First-principles data

The reaction [C5H7O2]* + Ru(PhEt)(Et-chd) → [C5H7O2]Ru(PhEt)* + Et-chd (Ru(PhEt)(Et-chd) = (1-ethyl-1,4-cyclohexadiene)(ethylbenzene)ruthenium) at a full inhibitor layer of acetylacetone (enol) (bound by Hacac → C5H7O2* + ½ H2; 2.5 per nm²) on clean Ru(0001) (1.57 nm² cell) was studied in rev-vdW-DF2//r2SCAN+rVV10 (remark: not checked against measurements), where its energy of the separated products relative to the separated reactants equals 1.34 eV.
The reaction O-H* + Mo(NMe2)4 → O-Mo(NMe2)3* + HNMe2 (Mo(NMe2)4 = tetrakis(dimethylamido)molybdenum) at a full inhibitor layer of bis(dimethylamino)dimethylsilane (bound by SiMe2(NMe2)2 + H* → SiC4H12N* + C2H7N; 1.8 per nm²) on amorphous Al2O3 with 7.2 OH/nm² (1.11 nm² cell) was studied in optB88-vdW//r2SCAN+rVV10 (remark: not checked against measurements; one patch of a glass that a learned potential made; the slab has a lower form), where its energy of the separated products relative to the separated reactants equals 0.27 eV.
the reaction CH2CH(CH2)O* → CH2CH(CH)O* + H* on Rh(211) was studied in optB88-vdW//rev-vdW-DF2 (remark: not checked against measurements), where its ΔE_rxn (species adsorbed separately) equals -0.31 eV.
Within optB88-vdW//r2SCAN+rVV10, the reaction OH* + iPrOH → OiPr* + H2O (iPrOH = isopropanol) on amorphous SiO2 with 4.1 OH/nm² (1.45 nm² cell) (remark: not checked against measurements; one patch of a glass that a learned potential made; the gaseous product is hardly bound there; the slab has a lower form) is found to have an energy of the adsorbed products relative to the separated reactants of -0.28 eV.
Within r2SCAN+rVV10//rev-vdW-DF2, the elementary step IrCl(CO)3* + Si* → Ir(CO)3* + SiCl* on Ir(111) (remark: this method puts whole depositions too far uphill) is found to have a ΔE_rxn (species adsorbed separately) of -0.66 eV.
Within optB88-vdW//rev-vdW-DF2, the reaction Ni(tmeda)Cl2* + Si* → Ni(tmeda)Cl* + SiCl* on Si-terminated NiSi2(111) (tmeda: tetramethylethylenediamine) (remark: this method puts whole depositions too far uphill) is found to have a ΔE_rxn (species adsorbed separately) of -1.08 eV.
Within optB88-vdW//rev-vdW-DF2, the reaction CHCHCHCHC* → CHCHCH* + CHC* on Al/Ni-terminated NiAl(110) (remark: not checked against measurements) is found to have a ΔE_rxn (species adsorbed separately) of 0.56 eV.
Within RPBE//rev-vdW-DF2, the elementary step CH3OH* + F* → CH3O* + HF* on Mo(110) (remark: not checked against measurements) is found to have a ΔE_rxn (species adsorbed separately) of 0.17 eV.
Within rev-vdW-DF2, Al–CH3CH(CH2)CH3 bond scission in Al(CH3CH(CH2)CH3)2F* yielding Al(CH3CH(CH2)CH3)F* and CH3CH(CH2)CH3* on the Al/Rh-terminated RhAl(110) slab (remark: this method puts whole depositions too far uphill) is found to have a ΔE_rxn (species adsorbed separately) of -0.08 eV.
Within HSE06-D3(BJ)//r2SCAN+rVV10, the reaction H* + H* → H2(g) (recombinative desorption) with one atom from each of two neighbouring top atoms that aren't dimerised (GeH-H and GeH-H) on H-terminated Si(001)-(2×1) (2.36 nm² cell) (remark: not checked against measurements) is found to have an energy change of reaction, final state = separated products of -0.05 eV, an E_rxn, adsorbed final state, no desorption of -0.09 eV and a desorption energy E_des (gaseous product) of 0.04 eV.
The reaction [C4H10O3Si]H* + Hf(NMe2)4 → [C4H10O3Si]Hf(NMe2)3* + HNMe2 (Hf(NMe2)4 = tetrakis(dimethylamido)hafnium) at a full inhibitor layer of butyltrihydroxysilane (bound by Si(nBu)(OH)3 + NH2* → SiC4H11O3* + NH3; 3.4 per nm²), less one molecule per cell, on amorphous Si3N4 with 4.3 NH2 and 4.3 NH per 100 Å² of surface (1.16 nm² cell) was studied in optB88-vdW//r2SCAN+rVV10 (remark: not checked against measurements; its edge-sharing tetrahedra may be unusually reactive; one patch of a glass that a learned potential made; the reference layer relaxed to a lower form; the slab has a lower form), where its energy of the adsorbed products relative to the separated reactants equals -2.18 eV.
Within optB88-vdW//rev-vdW-DF2, the reaction CCCC* → CCC* + C* on Co/Si-terminated CoSi(100) (remark: not checked against measurements; the surface itself rearranges) is found to have a ΔE_rxn (species adsorbed separately) of 0.42 eV.
Within rev-vdW-DF2, the decomposition of surface-bound AlHCl2 to surface-bound AlHCl and chlorine adatom on Ni(111) (remark: this method puts whole depositions too far uphill) is found to have a ΔE_rxn (species adsorbed separately) of -0.20 eV.
The reaction Si-N + HBr → Si-Br + H-N of one molecule with one Si-N bond in amorphous hydrogenated silicon carbonitride (a-SiCN:H) containing 39 at.% hydrogen (Si36N22C28H54 model) (at one 1.77 Å bond picked as typical, with the attacked Si bonded to 1 N and 3 C, and the leaving N to 3 Si at angles of 113° and 119° to the bond) was studied in r2SCAN on r2SCAN+rVV10 geometries (remark: the same calculation in r2SCAN+rVV10 missed its lab check on reaction energies; the glass is a bond-switching model), where its reaction energy relative to the gas-phase molecule and the pristine glass (negative = exothermic) equals 1.05 eV.
Within RPBE//rev-vdW-DF2, the elementary step WCl6* + Al* → WCl5* + AlCl* on W(110) (remark: this method puts whole depositions too far uphill) is found to have a ΔE_rxn (species adsorbed separately) of -3.47 eV.
the decomposition of surface-bound CF2O to surface-bound CF2 and oxygen adatom on Co(0001) was studied in r2SCAN+rVV10//rev-vdW-DF2 (remark: not checked against measurements), where its ΔE_rxn (species adsorbed separately) equals -0.23 eV.
The reaction SiH2(g) → SiH2* (addition to dangling bonds; the Si atom bridges the two sites) at two neighbouring top atoms (bare Si and bare Si) on 4H-SiC(0001) with all other sites capped by H (0.98 nm² cell) was studied in r2SCAN+rVV10 (remark: not checked against measurements; a structure isn't fully relaxed; its electronic state is in doubt), where its reaction energy from separated reactants to product equals -4.29 eV.
*Ti(C6H6)2 → *Ti(C6H6) + *C6H6 on the Si-terminated (111) facet of C54-TiSi2 was studied in optB88-vdW//rev-vdW-DF2 (remark: this method puts whole depositions too far uphill), where its ΔE_rxn (species adsorbed separately) equals -1.55 eV.
Mo(PF3)2* → Mo(PF3)* + PF3* on the Si-terminated (10-11) surface of hexagonal MoSi2 was studied in rev-vdW-DF2 (remark: this method puts whole depositions too far uphill), where its ΔE_rxn (species adsorbed separately) equals 0.46 eV.
Within RPBE//r2SCAN+rVV10, the reaction C (adatom) + Ge (top layer) → C (top layer) + Ge (adatom) (an adatom's exchange into the top layer) on clean germanium-terminated silicon (001) surface, 2×1 (2.36 nm² cell) (remark: not checked against measurements) is found to have a ΔrE of -1.18 eV and a ΔE to the best-site product found of -1.42 eV.
Within r2SCAN+rVV10, the reaction O-[C6H11]* + HfCl4 → O-HfCl3* + [C6H11]Cl at a full inhibitor layer of 3-hexyne (bound by hexyne + H* → C6H11*; 2.7 per nm²) on amorphous TiO2 with 4.1 OH/nm² (1.46 nm² cell) (remark: not checked against measurements; one patch of a glass that a learned potential made) is found to have an energy of the adsorbed products relative to the separated reactants of -1.10 eV and an energy of the separated products relative to the separated reactants of -0.42 eV.
the reaction Ti(NH3)I2* → Ti(NH3)I* + I* on N/Ti-terminated TiN(100) was studied in r2SCAN+rVV10//rev-vdW-DF2 (remark: this method puts whole depositions too far uphill), where its ΔE_rxn (species adsorbed separately) equals 0.79 eV.
bond scission in Mo(NH2)Cl4* to give MoCl4* and NH2* on a β-Mo2N(001) slab terminated by Mo and N atoms was studied in optB88-vdW//rev-vdW-DF2 (remark: this method puts whole depositions too far uphill), where its ΔE_rxn (species adsorbed separately) equals -0.35 eV.
Within RPBE//r2SCAN+rVV10, the reaction MoCl5 → MoCl4* + Cl* on clean Cu(111) (0.88 nm² cell) (remark: not checked against measurements) is found to have an energy of the adsorbed products relative to the separated reactants of -0.78 eV.
Within r2SCAN+rVV10//rev-vdW-DF2, the decomposition of surface-bound CH2OH to surface-bound HCHO and hydrogen adatom on Pt(111) (remark: not checked against measurements) is found to have a ΔE_rxn (species adsorbed separately) of 0.19 eV.
Within rev-vdW-DF2, the reaction Sc(Me-amd)2* → Sc(CH3NC(CH3)NCH2)(Me-amd)* + H* on Al/Sc-terminated Al3Sc(111) (Me-amd: N,N'-dimethylacetamidinate) (remark: this method puts whole depositions too far uphill) is found to have a ΔE_rxn (species adsorbed separately) of -0.01 eV.
The etch step (*Si)2(*SiF)GeF → the surface without it + GeF2(g) (GeF2 leaving, with its neighbour's F) on Si0.5Ge0.5(100) 2×1 with a single F bonded to each dimer atom (at a site where one Ge atom starts bonded to F at 1.74, Si at 2.40, Si at 2.41, Si at 2.46 Å, 1.22 nm² cell) was studied in HSE06-D3(BJ)//r2SCAN+rVV10 (remark: not checked against measurements; one random arrangement of the alloy), where its reaction energy (to separated products), optimal site found equals 4.89 eV.